Computed values

According to r2SCAN+U, KCeTiO4 in P4/nmm has an ab-plane effective electron mass of 0.66 mₑ. According to DFT (r2SCAN), Zr3CoNiCuAl3 in P-6 has a ⟨V_Bader⟩(Zr) of 14.5 Å3, a ⟨V_Bader⟩(Co) of 20.5 Å3, a ⟨V_Bader⟩(Ni) of 24.2 Å3, a ⟨V_Bader⟩(Cu) of 21.1 Å3 and a ⟨V_Bader⟩(Al) of 11.5 Å3. According to DFT (r2SCAN), SrRh2GeSi in I4mm (remark: metallic, and in good metals electrons carry most of the heat) has a ratio of bulk modulus to shear modulus of 1.38, a P-wave velocity VP of 5.02 km s⁻¹, a transverse elastic wave velocity vt of 3.05 km s⁻¹, an average elastic wave velocity vm of 3.37 km s⁻¹, a Debye temperature (ΘD) of 379 K and a glass limit of κ_lat of 0.88 W/m·K. At the hybrid DFT (HSE06) level, Ba2GeP2 in P21/c shows a calculated VBM–CBM gap of 0.94 eV. At the DFT (r2SCAN) level, Ba2Nd2Cu2Ti2O11 in P4/mmm shows an antiferromagnetic ordering temperature in the absence of 4f moments of 208 K, a mean-field ordering temperature excluding 4f moments of 365 K, a paramagnetic Curie temperature θp with 4f moments omitted of -313 K, a magnon bandwidth W of 427 meV, a maximum magnon velocity v_max of 130 km s⁻¹ and a slowest spin-wave velocity vsw of 1.4 km s⁻¹. At the DFT (r2SCAN) level, intermetallic MnRhZn6 in P-6m2 shows a volume-normalised absorption cross-section of a small spherical particle in water over 400–700 nm of 14 μm²/μm³ and a volume-normalised absorption cross-section of a small spherical particle in water over 700–1350 nm of 5.5 μm²/μm³. At the DFT (r2SCAN) level, TaMnFeAl in F-43m shows a modulus of rigidity of 71.8 GPa, a tensile modulus of 186 GPa, a negative ratio of transverse to axial strain of 0.29, a calculated density of 9.24 g/cc, a bulk modulus of 150 GPa and an AU of 1.9. According to hybrid DFT (HSE06), intermetallic TiFeCoAl in F-43m has a calculated VBM–CBM gap of 1.45 eV. According to DFT (r2SCAN), the yttrium magnesium palladium silicide YMgPd5Si2 in P4/mmm has an electric field gradient Vzz at Si of -1.58 ×10²¹ V/m² and an asymmetry parameter η of the Si EFG tensor of 0.00. At the DFT (r2SCAN) level, Sc3SiN2 in P63/mmc shows an electric field gradient Vzz at Si of -9.40 ×10²¹ V/m², an asymmetry parameter η of the Si EFG tensor of 0.00, an electric field gradient Vzz at N of 0.32 ×10²¹ V/m², an asymmetry parameter η of the N EFG tensor of 0.00, a N quadrupolar coupling magnitude of 0.159 MHz and a highest N NQR frequency of 0.119 MHz. At the DFT (r2SCAN) level, the lanthanum hafnium gold arsenide LaHfAuAs3 in P2_1/m shows a mean imaginary part of the interband dielectric function from 800 to 2500 nm of 17. According to DFT (r2SCAN), Ti6CN in P-31c has a Fermi-level DOS projected onto Ti 3d orbitals (per eV per Ti atom) of 0.89, a Fermi-level DOS projected onto C 2p orbitals (per eV per C atom) of 0.13 and a Fermi-level DOS projected onto N 2p orbitals (per eV per N atom) of 0.084. At the r2SCAN+rVV10 level, the potassium uranium zirconium sulfide K2UZrS6 in P2_1/c shows a ⟨V_Bader⟩(K) of 20.5 Å3, a ⟨V_Bader⟩(U) of 17.3 Å3, a ⟨V_Bader⟩(Zr) of 12.5 Å3 and a ⟨V_Bader⟩(S) of 30.1 Å3. According to DFT (r2SCAN), intermetallic W2RhPt5 in Amm2 has a NN Pt–Pt separation of 2.67 angstrom, a shortest Rh–Pt bond length of 2.67 angstrom, a shortest W–Pt bond length of 2.74 angstrom and a shortest W–Rh bond length of 2.74 angstrom. According to hybrid DFT (HSE06), La2Si4CN6 in Pnma has a calculated VBM–CBM gap of 3.37 eV. At the DFT (r2SCAN) level, Ba2CuSi2O7 in P-42_1m shows an average partial charge on barium by Bader partitioning of 1.65 e, an average partial charge on copper by Bader partitioning of 1.22 e, an average partial charge on silicon by Bader partitioning of 3.30 e and an average partial charge on oxygen by Bader partitioning of -1.59 e. At the DFT (r2SCAN) level, La3CoSiS7 in P63 shows a CBM effective mass of 0.99 mₑ. At the DFT (r2SCAN) level, LaRhP in P213 shows a modulus of rigidity of 26.2 GPa, a tensile modulus of 73.1 GPa, a negative ratio of transverse to axial strain of 0.40, a calculated density of 7.24 g/cc, a bulk modulus of 117 GPa and an AU of 1.6. At the hybrid DFT (HSE06) level, Rb3SmBi2Te6 in C2/m (remark: 4f levels left out) shows a calculated VBM–CBM gap of 2.31 eV. According to DFT (r2SCAN), intermetallic TiPdCuSn in F-43m has a N(EF) including spin-orbit coupling of 0.48 per eV per atom. According to hybrid DFT (HSE06), BaV8O16 in P-1 has a calculated VBM–CBM gap of 1.30 eV. At the r2SCAN+rVV10 level, C28H28CuN2O8 in P-1 shows a ratio of bulk modulus to shear modulus of 2.36, a P-wave velocity VP of 3.21 km s⁻¹, a transverse elastic wave velocity vt of 1.67 km s⁻¹, an average elastic wave velocity vm of 1.87 km s⁻¹, a Debye temperature (ΘD) of 266 K and a glass limit of κ_lat of 0.83 W/m·K. According to DFT (r2SCAN), intermetallic Sc4MnZn3 in P4/mmm has an intensity reflection coefficient at 450 nm of 44 %, an intensity reflection coefficient at 550 nm of 43 %, an intensity reflection coefficient at 633 nm of 46 % and an intensity reflection coefficient at 650 nm of 46 %. At the DFT (r2SCAN) level, intermetallic Nb2Co2Zn in P4/mbm shows an unscreened plasma frequency of 2.73 eV, a root-mean-square Fermi velocity of 3.19 ×10⁵ m/s, a product of electrical resistivity ρ and carrier mean free path λ of 22.3 ×10⁻¹⁶ Ω m², a min. plasma freq. of 2.59 eV, a maximum plasma energy ħω_p of 2.99 eV and a ρ0λ along the best axis of 19.1 ×10⁻¹⁶ Ω m².